With r²SCAN, we obtain for tungsten carbide (No. 187) (WC-type phase, under pure shear stress on (11-22) along [-1-123]) a lowest phonon frequency on a small supercell's q-grid at shear strain γ = 24.5% (zone-center acoustic modes omitted, negative for an unstable mode) of 3.28 THz.

With r²SCAN, we obtain for indium arsenide (No. 216) (tensile axis ∥ [210], all other σij = 0) a lowest normal-mode frequency of a small supercell at tensile strain ε = 20% (centre-of-mass translations omitted, negative for an unstable mode) of 1.13 THz.

Calculations on pentatungsten trisilicide (No. 140) (W5Si3-type phase, under pure shear stress on (010) along [001]) with r²SCAN yield a lowest Γ-point optical mode frequency at a shear strain of 21% (imaginary frequencies given as negative) of 2.21 THz.

Calculations on scandium trialuminide (No. 221) (Cu3Au-type structure, (100) biaxial tension, in-plane strains equal, out-of-plane direction relaxed) with r²SCAN (remark: past the first instability in r2SCAN) yield a lowest phonon frequency at 10% biaxial strain (small-supercell wavevectors, translational modes excluded, negative if imaginary) of 0.76 THz.

With r²SCAN, we obtain for zirconia (No. 29) (polar orthorhombic, shortest axis b and longest a, tensile loading along [010] with the other five stress components relaxed) a lowest normal-mode frequency of a small supercell at tensile strain ε = 12.5% (centre-of-mass translations omitted, negative for an unstable mode) of 1.08 THz.

With r²SCAN, we obtain for Ru (Fm-3m) (in tension along [210], other stresses relaxed) (remark: past the first instability in r2SCAN) a lowest normal-mode frequency of a small supercell at tensile strain ε = 7.5% (centre-of-mass translations omitted, negative for an unstable mode) of -2.56 THz, a lowest normal-mode frequency of a small supercell at tensile strain ε = 10% (centre-of-mass translations omitted, negative for an unstable mode) of -3.62 THz and a lowest normal-mode frequency of a small supercell at tensile strain ε = 15% (centre-of-mass translations omitted, negative for an unstable mode) of -4.44 THz.

With r²SCAN, we obtain for zirconium trialuminide (No. 139) (D0₂₃ type, tensile loading in the [001] direction under uniaxial stress) (remark: past the first instability in r2SCAN) a lowest normal-mode frequency of a small supercell at tensile strain ε = 15% (centre-of-mass translations omitted, negative for an unstable mode) of -0.75 THz.

With r²SCAN, we obtain for platinum dialuminide (No. 225) (fluorite structure, uniaxial tension along [211], all other stress components relaxed) a lowest normal-mode frequency of a small supercell at tensile strain ε = 5% (centre-of-mass translations omitted, negative for an unstable mode) of 1.63 THz and a lowest normal-mode frequency of a small supercell at tensile strain ε = 6.2% (centre-of-mass translations omitted, negative for an unstable mode) of 1.17 THz.

Calculations on Cu (Fm-3m) (in uniaxial strain normal to (111), lateral lattice held) with r²SCAN (remark: past the first instability in r2SCAN) yield a lowest normal-mode frequency of a small supercell at tensile strain ε = 15% (centre-of-mass translations omitted, negative for an unstable mode) of 1.21 THz.

Calculations on vanadium (No. 229) (tensile axis ∥ [111], all other σij = 0) with r²SCAN yield a lowest normal-mode frequency of a small supercell at tensile strain ε = 20% (centre-of-mass translations omitted, negative for an unstable mode) of 2.98 THz.

With r²SCAN, we obtain for SiC (F-43m) (in uniaxial strain normal to (100), lateral lattice held) (remark: past the first instability in r2SCAN) a lowest normal-mode frequency of a small supercell at tensile strain ε = 33% (centre-of-mass translations omitted, negative for an unstable mode) of -3.51 THz.

With r2SCAN+rVV10, we obtain for ZrS2 (P-3m1) (1T polytype, in tension along [0001], other stresses relaxed) a lowest normal-mode frequency of a small supercell at tensile strain ε = 8.8% (centre-of-mass translations omitted, negative for an unstable mode) of 0.45 THz.